Computed values

crystal & system & functional & remark & result \\
\hline
the first transition state in the aqueous cleavage of the Si-N bond of Si(NH2)2-NH in the ring Si(NH2)2NH(SiH2NH)3 (a cluster model of silicon nitride) by HF & 3 further explicit waters, etchant at 1 mol/L, associative path; at this point: Si-F forms & B3LYP-D4/C-PCM & - & Si-N distance (bond to the leaving group) 1.711 Å; magnitude of the imaginary frequency 136 cm-1; Si-F distance (forming bond) 2.302 Å; angle between the forming bond and the bond to the leaving group 80 degrees \\
α-Al2O3 & Ga_Al, charge +1, spin 1/2, about C1 symmetry, nucleus: Al with 6 O at 1.82 to 2.00 Å, 1.85 Å from the atom with the most spin & hybrid DFT (HSE06) & the isotropic part lacks core polarization & principal ²⁷Al hyperfine value (smallest in size) -25.1 MHz; principal ²⁷Al hyperfine value (middle in size) -27.4 MHz; principal ²⁷Al hyperfine value (largest in size) -27.6 MHz \\
gas-phase reaction IrCp(CO)(py) → IrCp(py) + CO & py: pyridine & a collision-limit estimate on ωB97M(2)//PBE0-D3(BJ) & not checked against measurements & log10 of an upper bound on the high-pressure rate constant in s⁻¹ (200 °C) 5.5; log10 of an upper bound on the high-pressure rate constant in s⁻¹ (300 °C) 7.5; log10 of an upper bound on the high-pressure rate constant in s⁻¹ (400 °C) 8.9 \\
interstitial oxygen impurity just beneath the (110) face of copper & 1.8 O atoms/nm², lowest-energy site within 2.15 Å below the surface & rev-vdW-DF2 & this method missed its lab check on pure metals & absorption energy (O taken from gaseous H2O minus H2, negative if exothermic) 2.13 eV; energy relative to O on the surface 1.48 eV \\